Computed values

The (100) facet of tetragonal Ca2Pd3 (P4/mbm) (slab thickness = 10.5 Å) was studied in DFT (PBEsol), where its E_surf equals 1.09 J/m².